Calculated properties

Q: What does r²SCAN+rVV10 give for Mo/Cu(110) (single adatom) (remark: this method missed its lab check on metal adatoms; functionals disagree on its spin; one such structure, met by chance)?
A: The adsorption energy from the isolated gas-phase atom, surface-incorporated or rearranged configuration is -3.433 eV.